Calculated properties

* CuAg$_{2}$InP$_{2}$O$_{8}$ (space group #12): r²SCAN (remark: doubtful: the cell and its end members may not have kept one structure) E$_{mix}$ (ref. Ag$_{3}$InP$_{2}$O$_{8}$ and Cu$_{3}$InP$_{2}$O$_{8}$, both C2/m) -28.76 meV per atom
* Cu$_{2}$AgInP$_{2}$O$_{8}$ (space group #12): GAM (remark: doubtful: it includes the strain energy of another functional's geometry) E$_{mix}$ (ref. Ag$_{3}$InP$_{2}$O$_{8}$ and Cu$_{3}$InP$_{2}$O$_{8}$, both C2/m) -1.672 meV per atom